| Crystal | Symmetry | Theory | Remark | top zone-centre optical mode [cm⁻¹] |
|---|---|---|---|---|
| SrGe4Se5 | No. 71 | PBEsol | without LO-TO splitting | 239 |